DFT results

When Bi2MgO6 (P42/mnm) is measured, the band gap is 1.61 eV (trirutile). With B1WC, we obtain for trirutile Bi2MgO6 a calculated widest band gap in the vicinity of the Fermi level of 1.815 eV and a calculated E_LUMO − E_HOMO of 0.865 eV. With GGA-PBEsol, we obtain for Re substituting for Ir in A15 Ti3Ir (Pm-3n) (1 in 8) an energy of substitution of 1.76 eV. Calculations on phosphorus substituting for arsenic (site 2 of 2) in triclinic Ga4In4As3Sb5 (P1, no. 1) (1 in 6) with r²SCAN yield an a-axis length of 6.199 Å, a length of lattice vector b of 8.677 Å, a c lattice constant of 9.731 Å, a doped-site bond distance d_avg, averaged over the 4 nearest neighbours of 2.504 Å and an atomic volume change ΔΩ/Ω0 of -0.679 %. With r²SCAN, we obtain for the (110) surface plane of monoclinic Ir2La3Ca2 (C2/m, no. 12) (11.2 Å film) a WF of 2.71 eV. With GGA-PBEsol, we obtain for tetragonal AuKTe2 (P4/mbm, no. 127) a bulk modulus B0 of 20 GPa. Calculations on molybdenum substituting for titanium in tetragonal magnesium orthotitanate (P4_122, no. 91) (1 in 4) with DFT-LDA yield a total spin moment ms of the cell of 2 Bohr magnetons and a highest spin magnetic moment among all atomic sites of 1.400 Bohr magnetons. With r²SCAN, we obtain for MoRu6 (C2/m) a ΔEf of 0.09 eV per atom. Calculations on tetragonal CuNiZr4 (I422, no. 97) with HISS yield a calculated E_gap of 0.00 eV. Calculations on the (001) surface plane of monoclinic strontium selenite (P2_1/m, no. 11) (12.5 Å film) with MACE-MPA-0 (machine-learned potential) yield a specific surface energy of 0.26 J/m². With HSE, we obtain for a neutral native barium interstitial in trigonal Ga4SrBaO8 (P-31m, no. 162) (42-atom cell) a calculated widest band gap in the vicinity of the Fermi level of 4.016 eV and a calculated E_LUMO − E_HOMO of 0.000 eV. With WC, we obtain for chromium substituting for silver (site 2 of 2) in orthorhombic Ag3PSe4 (Pmn2_1, no. 31) (1 in 12) a total spin moment ms of the cell of 4.926 Bohr magnetons and a highest spin magnetic moment among all atomic sites of 4.070 Bohr magnetons. With r2SCAN+D3(BJ)-ATM+SOC, we obtain for the (110) surface of Mg2AuAg (Fm-3m) (11.5 Å film) a specific surface energy of 1.11 J/m². Calculations on the (100) surface plane of tetragonal CuNi2Hf (I4/mmm, no. 139) (5.6 Å film) with r²SCAN yield an average nearest-neighbor distance ⟨dNN⟩ of 2.533 Å, a geometric slab thickness excluding atomic radii of 3.984 Å and a smallest interatomic separation of 2.446 Å. Calculations on tetragonal AlMg4Ca5 (P4/mmm, no. 123) with HSE yield a near-Fermi-level density of states (DOS, window half-width ≈ 0.2 eV) of 0.633 states/eV per atom. With r2SCAN+D3(BJ), we obtain for a sheet of ZrPtSSe3 (Pm) (1 layer) an effective mass of electrons of 0.41 m_0. With HSE, we obtain for Re substituting for W in WMo2Al (P42/mmc) (1 in 8) a near-Fermi-level density of states (DOS, window half-width ≈ 0.4 eV) of 0.367 states/eV per atom.